clean monoclinic HfO₂(001) surface, intact adsorbed GeH4, adsorbed at a surface density of 0.95 × 10¹⁴ per cm² by r2SCAN on r2SCAN+rVV10 geometries (remark: the surface is metastable, as it has a lower form; at best metastable, as a reacted form is lower) => shift of the vacuum level by the adsorbate (relative to the adsorbate-free surface) -0.54 eV